Sn1 Te4 Th1 Tl2 (space group Imma) | r2SCAN+rVV10 (remark: without LO-TO splitting) | highest phonon wavenumber at q = 0 (without LO–TO splitting) 131 cm⁻¹
Li2Nd2Ti3O10 (space group P21/c) | DFT (r2SCAN) (remark: without LO-TO splitting) | highest phonon wavenumber at q = 0 (without LO–TO splitting) 865 cm⁻¹
F6 La1 Ra1 Tl1 (space group I4mm) | DFT (r2SCAN) (remark: without LO-TO splitting) | highest phonon wavenumber at q = 0 (without LO–TO splitting) 366 cm⁻¹
LiH2PO4 (space group Cc) | DFT (r2SCAN) (remark: without LO-TO splitting) | highest phonon wavenumber at q = 0 (without LO–TO splitting) 3566 cm⁻¹